Calculated properties

r2SCAN+rVV10 run on CdMnS2 (P-4m2), using the MnCoS2 cell parameters finished: mean nearest-neighbour (NN) spacing = 2.419 angstrom, average nearest-neighbor distance at the 4-coordinate Cd site = 2.419 angstrom
PBEsol run on CuF6Ru (P-31c) finished: magnetization M = 0.38 Bohr magnetons per atom
r²SCAN run on Ba2O9PbZr3 (C2), (100) biaxial strain, ε = +1.2% finished: effective mass of electrons = 0.67 m_0
rVV10 run on S2Se2TiZr (P-3m1) finished: V/N = 22.6 Å3/atom